| Compound | Space group | Case | Method | Remark | ²⁹Si a_iso [MHz] | Axial component b of the ²⁹Si hyperfine tensor (A∥ = a + 2b) [MHz] |
|---|---|---|---|---|---|---|
| c-elemental silicon | - | Mn(i), charge +1, spin 2, about C3v symmetry, nucleus: Si with 4 Si at 2.36 to 2.41 Å and 1 Mn at 2.73 Å, 2.73 Å from the atom with the most spin, mean of 3 alike | r2SCAN on HSE06 geometries | the isotropic part lacks core polarization | -3.71 | -1.86 |
| 4H-SiC | P63mc | N on C's site next to interstitial F, 4H polytype, charge +1, spin 1/2, on the quasi-cubic site of C, about Cs symmetry, nucleus: Si with 4 C at 1.87 to 1.91 Å, 2.44 Å from the atom with the most spin | PBEsol on HSE06 geometries | this charge is never the stable one; the isotropic part lacks core polarization | -16.7 | 0.01 |